First-principles data

Formula; System; Functional; Remark; Result
amorphous In-Ga-Zn oxide (In:Ga:Zn = 2:3:1); "Zn atom (bonded to 4 O; 3.47 Å from the defect) at an O vacancy holding one H (charge +1; as H on metal; the missing O was bonded to 2 In and 2 Ga; nearest metals Ga at 1.9 Å, Ga at 2.2 Å, In at 2.4 Å, In at 2.4 Å and Zn at 3.5 Å)"; r²SCAN; "such values missed their lab check; a learned potential made the glass"; "⁶⁷Zn NMR quadrupolar coupling parameter C_Q 26.2 MHz; η (EFG) 0.86"
amorphous indium-zinc oxide (2:1 In:Zn); Zn atom (bonded to 4 O at 1.94 to 2.18 Å), quenched, defect-free, sample ID 6; r²SCAN; "such values missed their lab check; a learned potential made the glass"; "⁶⁷Zn NMR quadrupolar coupling parameter C_Q 27.6 MHz; η (EFG) 0.28"
amorphous mixed oxide of indium, gallium and zinc in the atomic proportions 2:1:3; Zn atom (bonded to 4 O at 1.87 to 2.04 Å) (the higher in coupling of 2 such), quenched, defect-free, sample ID 7; HSE06 on r2SCAN geometries; "such values missed their lab check; a learned potential made the glass"; ⁶⁷Zn NMR quadrupolar coupling parameter C_Q 20.8 MHz
amorphous gallium-zinc oxide (1:1 Ga:Zn); Zn atom (bonded to 4 O at 1.94 to 2.11 Å), quenched, defect-free, sample ID 3; HSE06 on r2SCAN geometries; "such values missed their lab check; a learned potential made the glass; the sign means little, as η is near 1"; ⁶⁷Zn NMR quadrupolar coupling parameter C_Q -29.1 MHz
amorphous gallium-zinc oxide (1:2 Ga:Zn); Zn atom (bonded to 4 O at 1.91 to 2.14 Å), quenched, defect-free, sample ID 5; r²SCAN; "such values missed their lab check; a learned potential made the glass"; "⁶⁷Zn NMR quadrupolar coupling parameter C_Q 24.8 MHz; η (EFG) 0.83"
amorphous gallium-zinc oxide (1:5 Ga:Zn); "Zn atom (bonded to 4 O; 3.53 Å from the defect) at an O vacancy (charge 0; the missing O was bonded to 1 Ga and 2 Zn; nearest metals Ga at 1.5 Å, Zn at 1.5 Å, Zn at 1.8 Å, Ga at 3.1 Å and Zn at 3.2 Å)"; LAK on r2SCAN geometries; "such values missed their lab check; a learned potential made the glass"; ⁶⁷Zn NMR quadrupolar coupling parameter C_Q -16.7 MHz
amorphous In-Ga-Zn oxide (In:Ga:Zn = 5:1:6); "Zn atom (bonded to 4 O; 2.43 Å from the defect) at interstitial H (charge +1; as a hydroxyl; nearest metals Zn at 2.4 Å, Zn at 2.4 Å, In at 2.6 Å, Ga at 2.7 Å and In at 2.9 Å)"; HSE06 on r2SCAN geometries; "such values missed their lab check; a learned potential made the glass; the sign means little, as η is near 1"; ⁶⁷Zn NMR quadrupolar coupling parameter C_Q 14.1 MHz
amorphous In-Ga-Zn oxide (In:Ga:Zn = 2:1:2); "Zn atom (bonded to 4 O; to 5 O without the defect; 3.99 Å from the defect) at an O vacancy holding two H (charge 0; as two H on metals; the missing O was bonded to 2 In and 1 Zn; nearest metals Zn at 2.0 Å, In at 2.1 Å, Zn at 2.9 Å, In at 3.1 Å and Zn at 3.4 Å)"; HSE06 on r2SCAN geometries; "such values missed their lab check; a learned potential made the glass; includes a lasting rearrangement of the glass"; ⁶⁷Zn NMR quadrupolar coupling parameter C_Q -26.1 MHz
amorphous gallium-zinc oxide (2:1 Ga:Zn); Zn atom (bonded to 4 O at 1.90 to 2.06 Å), quenched, defect-free, sample ID 8; r²SCAN; "such values missed their lab check; a learned potential made the glass; the sign means little, as η is near 1"; "⁶⁷Zn NMR quadrupolar coupling parameter C_Q -14.2 MHz; η (EFG) 0.92"
amorphous indium-zinc oxide (1:5 In:Zn); Zn atom (bonded to 4 O at 1.95 to 2.07 Å), quenched, defect-free, sample ID 5; HSE06 on r2SCAN geometries; "such values missed their lab check; a learned potential made the glass"; ⁶⁷Zn NMR quadrupolar coupling parameter C_Q 25.9 MHz
amorphous In-Ga-Zn oxide (In:Ga:Zn = 1:1:4); Zn atom (bonded to 4 O at 1.93 to 2.01 Å), defect-free, quenched sample 6; HSE06 on r2SCAN geometries; "such values missed their lab check; a learned potential made the glass"; ⁶⁷Zn NMR quadrupolar coupling parameter C_Q 15.5 MHz
amorphous indium-zinc oxide (5:1 In:Zn); "Zn atom (bonded to 4 O; 2.97 Å from the defect) at an O vacancy holding two H (charge +2; as one H on metal and a hydroxyl; the missing O was bonded to 3 In; nearest metals In at 2.0 Å, In at 2.3 Å, In at 2.7 Å, Zn at 2.8 Å and In at 3.5 Å)"; LAK on r2SCAN geometries; "such values missed their lab check; a learned potential made the glass"; ⁶⁷Zn NMR quadrupolar coupling parameter C_Q -25.1 MHz